Calculated properties

HSE06 on r²SCAN geometries run on amorphous-phase Ga2O3, O atom (bonded to 3 Ga; 3.24 Å from the defect) at an O vacancy (charge 0; the missing O was bonded to 3 Ga; nearest metals Ga at 1.4 Å, Ga at 1.5 Å, Ga at 2.8 Å, Ga at 3.2 Å and Ga at 3.3 Å) (remark: such values missed their lab check; a learned potential made the glass) finished: C_Q(¹⁷O) = 6.80 MHz